First-principles data

## m-hafnia, hafnium vacancy defect next to an oxygen vacancy defect, O site surrounded by 3 Hf atoms averaging 2.08 Å away, m<sub>tot</sub>(q = 0) = 0 μB, m<sub>tot</sub>(q = -1) = 1 μB, q = 0 not in its ground-state configuration
r2SCAN results
remark: one charge is never the lowest (negative U); the carrier changes its orbital on the way; one vibration describes it poorly; the host also self-traps holes; from an extrapolated curve; such barriers missed their lab check, and real ones can be far lower
classical barrier to hole trapping by the defect in charge state -1, from configuration-coordinate curves: 0.74 eV
Marcus barrier for hole capture in charge state -1: 0.47 eV

## low quartz (silicon dioxide), arsenic-on-silicon substitution next to a carbon-on-oxygen substitution, net spin moment: 2 μB for charge +3, 1 μB for charge +2, metastable defect configuration for charge +2
HISS results
remark: it has rearranged away from the named sites; one charge is never the lowest (negative U); the same atoms are lower as another defect; the spin is unsure; the pair isn't bound at some charges; an unsure charge correction; such barriers missed their lab check, and real ones can be far lower
classical barrier to hole trapping by the defect in charge state +2, from configuration-coordinate curves: 0.00 eV
Marcus barrier for hole capture in charge state +2: 0.00 eV

## bixbyite indium(III) oxide (space group No. 206), nitrogen in an interstitial position, μ<sub>tot</sub>(q = +2) = 1 μB, μ<sub>tot</sub>(q = +1) = 2 μB
DD-r2SCAN results
remark: one vibration describes it poorly; from an extrapolated curve; such barriers missed their lab check, and real ones can be far lower
classical electron-capture energy barrier from the crossing of the configuration-coordinate curves, initial charge +2: 2.06 eV
Marcus electron-capture barrier, q = +2: 0.33 eV

## wurtzite AlN (space group P63mc), Pt on Al's site, net spin 3 μB at charge 0 and 2 μB at charge -1
HSE06 results
remark: from an extrapolated curve; such barriers missed their lab check, and real ones can be far lower
classical electron-capture energy barrier from the crossing of the configuration-coordinate curves, initial charge 0: 1.97 eV

## rutile stannic oxide (space group No. 136), molybdenum-on-tin substitution, μ<sub>tot</sub>(q = +2) = 0 μB, μ<sub>tot</sub>(q = +1) = 1 μB
HSE06 results
remark: such barriers missed their lab check, and real ones can be far lower
classical electron-capture energy barrier from the crossing of the configuration-coordinate curves, initial charge +2: 0.16 eV
Marcus electron-capture barrier, q = +2: 0.17 eV
classical barrier to hole trapping by the defect in charge state +1, from configuration-coordinate curves: 0.04 eV
Marcus barrier for hole capture in charge state +1: 0.03 eV

## monoclinic ZrO2 (space group P21/c), Ag on Zr's site, net spin 0 μB at charge +1 and 1 μB at charge 0
DD-r2SCAN results
remark: the same atoms are lower as another defect; the spin is unsure; one charge is never the lowest (negative U); the carrier changes its orbital on the way; one vibration describes it poorly; the host also self-traps holes; from an extrapolated curve; such barriers missed their lab check, and real ones can be far lower
classical barrier to hole trapping by the defect in charge state 0, from configuration-coordinate curves: 0.33 eV

## wurtzite zinc(II) oxide (space group No. 186), ruthenium-on-zinc substitution, net spin moment: 0 μB for charge +2, 1 μB for charge +1, metastable defect configuration for charge +1
HSE06 results
remark: a lower electronic state was found; from an extrapolated curve; such barriers missed their lab check, and real ones can be far lower
classical electron-capture energy barrier from the crossing of the configuration-coordinate curves, initial charge +2: 0.04 eV
Marcus electron-capture barrier, q = +2: 0.04 eV
Marcus barrier for hole capture in charge state +1: 0.11 eV

## disilicon dinitride oxide (space group No. 36), carbon-on-nitrogen substitution, μ<sub>tot</sub>(q = +1) = 0 μB, μ<sub>tot</sub>(q = 0) = 1 μB
HSE06 results
remark: a lower electronic state was found; such barriers missed their lab check, and real ones can be far lower
classical barrier to hole trapping by the defect in charge state 0, from configuration-coordinate curves: 0.13 eV
Marcus barrier for hole capture in charge state 0: 0.13 eV

## rhombohedral LAO (space group No. 167), bismuth-on-aluminum substitution, μ<sub>tot</sub>(q = +1) = 1 μB, μ<sub>tot</sub>(q = 0) = 0 μB
HSE06 results
remark: one charge is never the lowest (negative U); such barriers missed their lab check, and real ones can be far lower
classical electron-capture energy barrier from the crossing of the configuration-coordinate curves, initial charge +1: 0.97 eV
Marcus electron-capture barrier, q = +1: 0.43 eV
classical barrier to hole trapping by the defect in charge state 0, from configuration-coordinate curves: 0.79 eV
Marcus barrier for hole capture in charge state 0: 0.54 eV

## c-silicon, carbon in an interstitial position next to nitrogen in an interstitial position, μ<sub>tot</sub>(q = 0) = 1 μB, μ<sub>tot</sub>(q = -1) = 0 μB
HISS results
remark: such barriers missed their lab check, and real ones can be far lower
classical electron-capture energy barrier from the crossing of the configuration-coordinate curves, initial charge 0: 0.07 eV
Marcus electron-capture barrier, q = 0: 0.07 eV
Marcus barrier for hole capture in charge state -1: 1.97 eV

## rutile titania, titanium vacancy defect, net spin moment: 1 μB for charge -1, 0 μB for charge -2, metastable defect configuration for charge -2
HSE06 results
remark: one charge is never the lowest (negative U); depends on the cell's size; such barriers missed their lab check, and real ones can be far lower
classical electron-capture energy barrier from the crossing of the configuration-coordinate curves, initial charge -1: 0.01 eV
Marcus electron-capture barrier, q = -1: 0.00 eV

## rutile germania (space group No. 136), cadmium-on-germanium substitution, μ<sub>tot</sub>(q = -1) = 1 μB, μ<sub>tot</sub>(q = -2) = 0 μB
r2SCAN results
remark: from an extrapolated curve; such barriers missed their lab check, and real ones can be far lower
classical barrier to hole trapping by the defect in charge state -2, from configuration-coordinate curves: 0.03 eV